Computed values

Crystal; System; Method; Remark; Lattice contribution to the thermal conductivity at 200 K [W m⁻¹ K⁻¹]; Lattice contribution to the thermal conductivity at 400 K [W m⁻¹ K⁻¹]; Lattice contribution to the thermal conductivity at 600 K [W m⁻¹ K⁻¹]
3C-silicon carbide; Pt atom occupying a C lattice site (Pt_{C}), q = +1, 1 unpaired spin, defect density 1e20 cm⁻³, without phonon-carrier scattering; PBEsol (partly with r²SCAN force constants) + T-matrix and Boltzmann transport; "the same calculation in r2SCAN missed its lab check on dopants that give free carriers; the defect's scattering is probably a little low; leaves out scattering by the defect's spin or reorientation; from a small supercell, whose images affect the defect strongly; rough, as it relaxed to another structure than r2SCAN's; that move may be an artifact of one k-point; rough, as its distortion may be an artifact of one k-point"; 165; 123; 96.0